Calculations on tetragonal (P42/nmc) HfO2 with Zr on 50% of the cation sites, the dopants occupying adjacent cation planes in turn, normal to the c axis of the polar phase (stress-free, Hf16Zr16O64 cell) with r2SCAN (remark: the same calculation in r2SCAN+rVV10 missed its lab check) yield a relative energy (polar Pca2_1 phase = 0) of 56.5 meV per formula unit. With LDA, we obtain for P42/nmc tetragonal HfO2, Dy on 12.5% of cation sites, compensating O vacancies on 3.12% of O sites (stress-free, one quasi-random Hf28Dy4O62 cell) (remark: the same calculation in r2SCAN+rVV10 missed its lab check; the tetragonal cell is distorted, and is tetragonal only on average) a relative energy (polar Pca2_1 phase = 0) of -22.0 meV per formula unit. With PBEsol, we obtain for orthorhombic HfO2 (Pbcn, nonpolar) with cation substitution levels of 12.5% Al and 6.25% Ce and a compensating O-site vacancy fraction of 3.12% (stress-free, one quasi-random Hf26Al4Ce2O62 cell) (remark: not checked against measurements) a relative energy (polar Pca2_1 phase = 0) of 45.1 meV per formula unit. Calculations on P42/nmc tetragonal ZrO2, Ga on 6.25% of cation sites, compensating O vacancies on 1.56% of O sites (stress-free, one quasi-random Zr30Ga2O63 cell) with HSE06 on r²SCAN+rVV10 geometries (remark: the same calculation in r2SCAN+rVV10 missed its lab check) yield a relative energy (polar Pca2_1 phase = 0) of 1.4 meV per formula unit.